Simulation summary

Within rev-vdW-DF2//r²SCAN+rVV10, the reaction Cl(surface) + 1/2 F2(g) → F(surface) + 1/2 Cl2(g) on Si(100)-(2×1), with one Cl on each dimer atom, after replacing 6.8 Cl per nm² by F (1.18 nm² cell) (remark: r2SCAN+rVV10 missed its lab check on metals) is found to have an average reaction energy from zero to this coverage of -1.98 eV.
The reaction 1/2 Br2(g) → Br(surface) on initially bare Si0.5Ge0.5(100), with buckled dimers (p(2×2)), after adsorbing 13.1 Br per nm² (1.23 nm² cell) was studied in (RPA+rSE)@PBEsol//r²SCAN+rVV10 (remark: r2SCAN+rVV10 missed its lab check on metals; a rebuilt layer, which a real surface needn't reach; one random arrangement of the alloy), where its average reaction energy from zero to this coverage equals -1.59 eV.
Within rev-vdW-DF2//r²SCAN+rVV10, the reaction OH(surface) + 1/2 F2(g) → F(surface) + 1/2 O2(g) + 1/2 H2(g) on hydroxylated monoclinic HfO2(001), with 7.6 bridging OH per nm², after replacing 5.7 OH per nm² by F (1.05 nm² cell) (remark: not checked against measurements) is found to have an average reaction energy from zero to this coverage of -0.64 eV.
Within RPBE//r²SCAN+rVV10, the reaction 1/2 H2(g) → H(surface) on initially clean Al(111) after adsorption of 29.0 H atoms per nm² (0.83 nm² cell) (remark: r2SCAN+rVV10 missed its lab check; a rebuilt layer, which a real surface needn't reach) is found to have an average reaction energy from zero to this coverage of 0.20 eV and a mean reaction energy between 21.8 nm⁻² and this coverage of 0.24 eV.
The reaction OH(surface) + 1/2 Cl2(g) → Cl(surface) + 1/2 O2(g) + 1/2 H2(g) on AlN(10-10), with one OH on each top Al and one H on each top N, after replacing 4.3 OH per nm² by Cl (0.93 nm² cell) was studied in HSE06//r²SCAN+rVV10 (remark: not checked against measurements; the starting surface has a lower form), where its average reaction energy from zero to this coverage equals 1.54 eV.
The reaction HF(g) → HF(surface, split or whole) on originally pristine α-quartz SiO$_2$(0001) siloxane surface that has adsorbed 2.8 HF per square nanometer (1.44 nm² cell) was studied in RPBE//r²SCAN+rVV10 (remark: not checked against measurements; a rebuilt layer, which a real surface needn't reach), where its average reaction energy from zero to this coverage equals -1.05 eV and its mean reaction energy between 1.4 nm⁻² and this coverage equals -0.94 eV.
The reaction HBr(g) → Br(surface) + 1/2 H2(g) on initially clean Cu(110) after adsorption of 8.4 Br atoms per nm² (0.72 nm² cell) was studied in RPBE//r²SCAN+rVV10 (remark: r2SCAN+rVV10 missed its lab check), where its average reaction energy from zero to this coverage equals -0.71 eV.
The reaction N(surface) + 3 HF(g) → 3 F(surface) + NH3(g) on Si$_3$N$_4$(0001) (β phase, starting termination 6.0 F/nm² and 6.0 NH/nm², then N → 3 F at 2.7 sites/nm²) (1.50 nm² cell) was studied in rev-vdW-DF2//r²SCAN+rVV10 (remark: not checked against measurements; a rebuilt layer, which a real surface needn't reach; this coverage is unstable against its neighbours, or a lower structure was missed), where its average reaction energy from zero to this coverage equals -2.04 eV and its mean reaction energy between 2.0 nm⁻² and this coverage equals -1.26 eV.
The reaction O(surface) + 1/2 S2(g) → S(surface) + 1/2 O2(g) on initially bare monoclinic ZrO2(-111), after replacing 10.5 O per nm² by S (1.33 nm² cell) was studied in HSE06//r²SCAN+rVV10 (remark: not checked against measurements; a rebuilt layer, which a real surface needn't reach), where its average reaction energy from zero to this coverage equals 2.10 eV.
Within rev-vdW-DF2//r²SCAN+rVV10, the reaction N(g) → N(surface) on initially bare Ir(111), after adsorbing 5.2 N per nm² (0.76 nm² cell) (remark: r2SCAN+rVV10 missed its lab check) is found to have an average reaction energy from zero to this coverage of -5.27 eV.
The reaction N(surface) + 2 H2O(g) → 2 O(surface) + NH3(g) + 1/2 H2(g) on TiN(100), initially unterminated, after 2.8 N/nm² were exchanged for 2 O each (0.71 nm² cell) was studied in RPBE//r²SCAN+rVV10 (remark: not checked against measurements; a rebuilt layer, which a real surface needn't reach), where its average reaction energy from zero to this coverage equals -1.25 eV and its mean reaction energy between 1.4 nm⁻² and this coverage equals -1.26 eV.